crystal & symmetry & theory & result \\
\hline
Ti$_4$NbC$_4$N & R$\bar{3}$m, rhombohedral & r²SCAN & energy above competing phases 12 meV/atom; states at Fermi level 0.27 per eV per atom \\
CaGaCl$_3$ & R$\bar{3}$, rhombohedral & vdW-DF3-opt2 & energy above competing phases 34 meV/atom \\